Calculated properties

HSE gives orthorhombic HfIn$_2$O$_5$ (Pnma, orthorhombic) a calculated band gap of 3.12 eV.